Calculated properties

* yttrium hexaboride(110) slab in Pm3̄m, slab thickness = 11.5 Å: PBEsol γ_surf 2.93 J/m^2
* ordered In₀.₂₅Ga₀.₇₅P₀.₇₅Sb₀.₂₅ in Pm, neutral Ga on the In site, 32-site supercell, all Δμ = 0 relative to the elemental phases: SevenNet-0 (machine-learned potential) defect formation energy -0.50 eV
* CdZnGe2O6 in C2/c: SevenNet-0 (machine-learned potential) bulk elastic modulus 71 GPa
* Ge2SnTe4 in C2/m, (110) surface, 3.9 Å film: r²SCAN+SOC (remark: doubtful: it includes the strain energy of another functional's geometry) γ_surf 0.23 J/m^2
* AlB2-type HfB2 in P6/mmm, Na substituting for Hf, 1 in 8: LDA density of states within about 0.4 eV of the Fermi energy 0.141 states/eV per atom
* MnY₂KO₅ in Immm: r²SCAN-L density of states within about 0.4 eV of the Fermi energy 0.174 states/eV per atom, spin polarisation in the vicinity of the Fermi level 99.89 %, maximum spin magnetic moment on a single atom 3.610 μB
* MnKSbI₆ in P312, neutral Sb on the I site, supercell size: 27 atoms: r2SCAN maximum spin magnetic moment on a single atom 4.441 μB
* GaCd₂CuTe₄ in I4̄2m: HSE06 mean atomic volume 31.3 A^3/atom
* WTi₂Si₂, (101) film, film thickness ~11 Å, plane indexed on the ordered lattice, Zr replacing the outermost Ti atoms: PBEsol work function 3.69 eV
* WCa₂O₅(001) slab in C2, slab thickness = 10.7 Å: r2SCAN electron affinity 1.71 eV
* Ag₂Au₆Mn(001) slab in C2/m, slab thickness = 16.4 Å: PET-OMat-S (machine-learned potential) γ_surf 0.93 J/m^2
* Al₂Ga₂BP₅ in Cm: PET-OMat-S (machine-learned potential) enthalpy of formation -0.39 eV/atom